Ge6TeSe5 (Cm) | PBEsol (remark: doubtful: the gap is so narrow that the bands may be inverted) | mean electron effective mass 0.13 m_e
nickel cadmium oxide Ni3CdO7 (R-3) | r2SCAN | mean electron effective mass 1.42 m_e
GeSeS (Pc) | rev-vdW-DF2 | mean electron effective mass 0.53 m_e
ZnCd2S2Te (Cm) | r2SCAN | mean electron effective mass 0.13 m_e
lithium calcium gallium fluoride LiCaGaF6 (P312) | PBEsol+D3(BJ) | mean electron effective mass 0.61 m_e
Ag3ScAsPO8 (Cm) | vdW-DF-cx | mean electron effective mass 0.41 m_e
B8P6SbAs (Amm2) | r2SCAN | mean electron effective mass 0.30 m_e
strontium calcium mercury arsenide SrCaHgAs2 (Cmc2_1) | r2SCAN | mean electron effective mass 0.10 m_e
indium gallium niobium oxide InGaNb2O8 (P2) | LAK | mean electron effective mass 1.71 m_e
gold indium telluride AuInTe2 (P2_1) | PBEsol (remark: doubtful: the gap is so narrow that the bands may be inverted) | mean electron effective mass 0.26 m_e
zirconium tin oxide ZrSnO4 (I4_1md) | HSE06 | mean electron effective mass 0.37 m_e
TlLi2AsSe3S (Cm) | HSE06 | mean electron effective mass 0.84 m_e
vanadium aluminum oxide VAlO3 (P2_1/m) | r2SCAN+D3(BJ) (remark: not the ground state; doubtful) | mean electron effective mass 2.53 m_e
SrCa2In2As4 (C2/m) | PBEsol (remark: doubtful: the gap is so narrow that the bands may be inverted) | mean electron effective mass 0.29 m_e
K3CrH6 (Fm-3m) | r2SCAN+rVV10 | mean electron effective mass 0.72 m_e
Y2CI2 (P-3m1), two-dimensional structure, 3-layer stack | HSE06+D3 | mean electron effective mass 0.34 m_e
GaScSi2O7 (C2) | TASK | mean electron effective mass 1.85 m_e
rubidium magnesium silver telluride RbMgAgTe2 (I-4m2) | PBEsol | mean electron effective mass 0.16 m_e
beryllium sodium tin selenide BeNa2SnSe4 (I-42m) | PBEsol | mean electron effective mass 0.17 m_e
CsI2F (P4/mmm) | LDA | mean electron effective mass 0.27 m_e
PoHgSe2 (C2/m) | r2SCAN+D3(BJ) | mean electron effective mass 0.47 m_e
cesium potassium cadmium phosphide Cs2K2CdP2 (R-3m) | HSE06 | mean electron effective mass 0.31 m_e
Sc4SiGe3O14 (R-3m) | PBEsol | mean electron effective mass 1.68 m_e
SnSeS (Pc) | TM | mean electron effective mass 0.26 m_e